According to DFT (r2SCAN), TaRuCo (P63/mmc, hexagonal) (pressurized to 9 GPa) has a lowest zone-center optical phonon frequency (negative if imaginary) of 96.79 cm⁻¹.

According to DFT (r2SCAN), Mg2BN2Cl (C2/c, monoclinic) has a lowest zone-center optical phonon frequency (negative if imaginary) of 66.54 cm⁻¹, an orientationally averaged electronic relative permittivity ε_r,∞ of 3.173 and a polarization-averaged long-wavelength refractive index of 1.781.

According to DFT (PBEsol), CsInBr3 (Imm2) (-3% biaxial strain in the (001) plane) has a lowest zone-center optical phonon frequency (negative if imaginary) of 20.68 cm⁻¹, an orientationally averaged electronic relative permittivity ε_r,∞ of 3.189 and a polarization-averaged long-wavelength refractive index of 1.786.

According to optB88-vdW, LuCuCd (P63/mmc, hexagonal) (remark: doubtful: the pseudopotential, basis or grid may have caused an error) has a lowest zone-center optical phonon frequency (negative if imaginary) of -90.60 cm⁻¹.

At the DFT (PBEsol) level, MgZnO2 (Pmmn, orthorhombic) (pressurized to 8 GPa) shows a lowest zone-center optical phonon frequency (negative if imaginary) of 140.3 cm⁻¹, a mean phonon thermal conductivity κ_ph at a temperature of 300 K of 17.37 W/(m·K) and a Tr(κ_L)/3 at 300 K with zero isotopic mass variance of 17.74 W/(m·K).

At the DFT (LDA) level, Cd2Hg3S2Te3 (R3m) shows a lowest zone-center optical phonon frequency (negative if imaginary) of 16.46 cm⁻¹.

According to DFT (r2SCAN), Ba2SrHf2O7 (I4/mmm, tetragonal) has a lowest zone-center optical phonon frequency (negative if imaginary) of 38.96 cm⁻¹.

At the DFT (PBEsol) level, Hg2GeSiAs4 (I-4, tetragonal) (under uniaxial strain of -1% in the [001] direction) shows a lowest zone-center optical phonon frequency (negative if imaginary) of 23.38 cm⁻¹.

According to MACE-MPA-0 (machine-learned potential), SnCdS2 (R-3m, rhombohedral) has a lowest zone-center optical phonon frequency (negative if imaginary) of 66.53 cm⁻¹.

At the PET-MAD-S 1.6 (machine-learned potential) level, PdPtF6 (R-3) shows a lowest zone-center optical phonon frequency (negative if imaginary) of 95.90 cm⁻¹.

At the DFT (PBEsol) level, cubic double perovskite strontium aluminum niobate (+3% (111) biaxial strain) shows a lowest zone-center optical phonon frequency (negative if imaginary) of -44.52 cm⁻¹.

At the HISS level, InAl5AsSb5 (P3m1, trigonal) (+3% (11-20) biaxial strain) shows a lowest zone-center optical phonon frequency (negative if imaginary) of 34.66 cm⁻¹.